DFT results

tetragonal Pt$_3$Au$_{12}$Ag (P4/mmm)
functional: HISS
density of states within about 0.4 eV of the Fermi energy: 0.228 states/eV per atom